Simulation summary

r2SCAN gives MgY3GaSi [I4/mmm] a density ρ of 4.530 g/cm^3, a ⟨dNN⟩ of 3.089 Å, a lattice parameter a of 5.111 Å, a c-axis length of 21.83 Å, an average distance from Ga to its 8 nearest neighbors of 3.096 Å and an average distance from Si to its 8 nearest neighbors of 3.096 Å.
HSE06 predicts that CaHOBr [P63mc] has a density ρ of 3.233 g/cm^3, a ⟨dNN⟩ of 1.778 Å, a lattice parameter a of 3.931 Å, a c-axis length of 10.52 Å and a Ca-site bond length averaged over the 3 nearest neighbours of 2.357 Å.
r2SCAN gives B1 chromium monocarbide ((110) plane strained biaxially by +1.6%) a density ρ of 5.910 g/cm^3, a ⟨dNN⟩ of 2.069 Å, a shortest bond length from Cr to its first coordination sphere of 2.069 Å, a maximum distance from Cr to its first-shell neighbors of 2.102 Å and an out-of-plane strain ε⊥ for the (110) orientation of -1.671 %.
r2SCAN predicts that Ga7AlAs7Bi [R3m] has a density ρ of 5.433 g/cm^3, a ⟨dNN⟩ of 2.468 Å, a lattice parameter a of 4.067 Å, a c-axis length of 79.89 Å and a Bi-site bond length averaged over the 4 nearest neighbours of 2.652 Å.
r2SCAN predicts that Y2MoO2 [I4/mmm] (remark: not the ground state) has a density ρ of 5.385 g/cm^3, a ⟨dNN⟩ of 2.472 Å, a lattice parameter a of 3.911 Å, a c-axis length of 12.33 Å and a Mo-site bond length averaged over the 20 nearest neighbours of 3.606 Å.
r2SCAN predicts that HfRhP [P-62m] has a density ρ of 11.49 g/cm^3, a ⟨dNN⟩ of 2.504 Å, a lattice parameter a of 6.451 Å, a c-axis length of 3.757 Å and a Hf-site bond length averaged over the 11 nearest neighbours of 2.826 Å.
r2SCAN gives Au2ZnGeSe4 [I-4] a density ρ of 7.187 g/cm^3, a ⟨dNN⟩ of 2.464 Å, a lattice parameter a of 5.901 Å, a c-axis length of 11.25 Å and an average distance from Au to its 4 nearest neighbors of 2.602 Å.
r2SCAN predicts that Al4BN5 [R3m] has a density ρ of 3.277 g/cm^3, a ⟨dNN⟩ of 1.788 Å, a lattice parameter a of 3.006 Å, a c-axis length of 36.68 Å and an average N-site bond length (first coordination sphere) of 1.836 Å.
HSE06 gives AlInGa4P4Sb2 [P1] a density ρ of 4.578 g/cm^3, a ⟨dNN⟩ of 2.427 Å, a lattice parameter a of 7.037 Å, a b-axis lattice constant of 7.048 Å, a c-axis length of 7.054 Å and an average distance from In to its 4 nearest neighbors of 2.606 Å.
r2SCAN predicts that HfPtO4 [I41md] has a density ρ of 10.27 g/cm^3, a ⟨dNN⟩ of 2.012 Å, a lattice parameter a of 6.678 Å, a c-axis length of 6.349 Å and a Hf-site bond length averaged over the 6 nearest neighbours of 2.066 Å.
PBEsol gives LaPtSb [F-43m] a density ρ of 9.786 g/cm^3, a ⟨dNN⟩ of 2.928 Å, a lattice parameter a of 6.763 Å and a La-site bond length averaged over the 4 nearest neighbours of 2.928 Å.
r2SCAN predicts that TaCo4Al5 [P4/mmm] has a density ρ of 7.453 g/cm^3, a ⟨dNN⟩ of 2.484 Å, a lattice parameter a of 2.828 Å, a c-axis length of 15.37 Å and a Co-site bond length averaged over the 8 nearest neighbours of 2.448 Å.
HSE06 gives Cu2InAlSeS3 [P1] a density ρ of 4.420 g/cm^3, a ⟨dNN⟩ of 2.327 Å, a lattice parameter a of 5.519 Å, a b-axis lattice constant of 5.514 Å, a c-axis length of 6.714 Å and an average distance from S to its 4 nearest neighbors of 2.358 Å.
r²SCAN+D3(BJ) predicts that SnPt2S2Se4 [Cm] has a density ρ of 7.403 g/cm^3, a ⟨dNN⟩ of 2.473 Å, a lattice parameter a of 19.11 Å, a b-axis lattice constant of 3.697 Å, a c-axis length of 5.644 Å and a lattice angle β of the conventional cell of 90.25 °.
r2SCAN gives Pd5AlGe [P4/mmm] a density ρ of 9.809 g/cm^3, a ⟨dNN⟩ of 2.565 Å, a lattice parameter a of 3.964 Å, a c-axis length of 6.805 Å and an Al-site bond length averaged over the 12 nearest neighbours of 2.757 Å.
r2SCAN gives Li2Ga2SeS3 [C2] a density ρ of 3.283 g/cm^3, a ⟨dNN⟩ of 2.335 Å, a lattice parameter a of 11.80 Å, a b-axis lattice constant of 5.618 Å, a c-axis length of 5.685 Å and a lattice angle β of the conventional cell of 118.1 °.
r2SCAN predicts that Ca3MgPNI2 [Pm] has a density ρ of 3.663 g/cm^3, a ⟨dNN⟩ of 2.605 Å, a lattice parameter a of 6.889 Å, a b-axis lattice constant of 4.002 Å, a c-axis length of 7.741 Å and a lattice angle β of the conventional cell of 109.7 °.
HSE06 predicts that Mn3Mg2STe4 [R3m] (remark: not the ground state) has a density ρ of 4.054 g/cm^3, a ⟨dNN⟩ of 2.678 Å, a lattice parameter a of 4.439 Å, a c-axis length of 54.42 Å and a Mn-site bond length averaged over the 4 nearest neighbours of 2.722 Å.
r2SCAN gives Ca2CrN2 [C2/m] a density ρ of 3.440 g/cm^3, a ⟨dNN⟩ of 2.033 Å, a lattice parameter a of 10.86 Å, a b-axis lattice constant of 4.995 Å, a c-axis length of 6.546 Å and a lattice angle β of the conventional cell of 119.4 °.
r2SCAN predicts that Mg4TiSiO8 [F-43m] has a density ρ of 3.599 g/cm^3, a ⟨dNN⟩ of 1.831 Å, a lattice parameter a of 8.222 Å, an average distance from Si to its 4 nearest neighbors of 1.682 Å and an average distance from Ti to its 4 nearest neighbors of 1.825 Å.
HSE06 gives LaTiBiO6 [P312] a density ρ of 6.393 g/cm^3, a ⟨dNN⟩ of 2.035 Å, a lattice parameter a of 5.334 Å, a c-axis length of 5.184 Å and a Ti-site bond length averaged over the 6 nearest neighbours of 1.967 Å.
r2SCAN gives Zr6ZnSn [Pm-3] a density ρ of 7.031 g/cm^3, a ⟨dNN⟩ of 2.828 Å, a lattice parameter a of 5.569 Å and a Zn-site bond length averaged over the 12 nearest neighbours of 3.102 Å.
r2SCAN predicts that YSnAs2 [P4/mmm] has a density ρ of 6.012 g/cm^3, a ⟨dNN⟩ of 2.889 Å, an average distance from Sn to its 6 nearest neighbors of 2.912 Å and an average distance from Y to its 6 nearest neighbors of 2.912 Å.
HSE06+D3 predicts that Mg2Al2S2Se3 [P-3m1] has a density ρ of 3.389 g/cm^3, a ⟨dNN⟩ of 2.371 Å, a lattice parameter a of 3.803 Å, a c-axis length of 15.79 Å and an Al-site bond length averaged over the 4 nearest neighbours of 2.374 Å.